DFT (r2SCAN) predicts that orthorhombic Li2PtCl6 (space group Pnnm) has a cohesive energy with SOC of 3.06 eV per atom.